Calculations on a Zn atom (bonded to 4 O; 3.65 Å from the defect) (the higher in coupling of 2 such) at an O vacancy (charge +2; the missing O was bonded to 1 In and 3 Zn; nearest metals Zn at 1.9 Å, Zn at 2.3 Å, Zn at 2.4 Å, In at 2.5 Å and In at 3.3 Å) in amorphous In-Zn-O with In:Zn = 2:1 with HSE06 on r2SCAN geometries (remark: such values missed their lab check; a learned potential made the glass) yield a ⁶⁷Zn NQCC (C_Q) of 15.1 MHz.